DFT results

Crystal  Symmetry  Functional  Remark  Energy relative to the I41md phase [meV/atom]
niobium phosphide  F-43m  RPBE  doubtful: it includes the strain energy of another functional's geometry  904.5
tantalum arsenide  P63/mmc  SCAN  doubtful: it includes the strain energy of another functional's geometry  97.64
NbAs  Fm-3m  PW91  doubtful: it includes the strain energy of another functional's geometry  434.3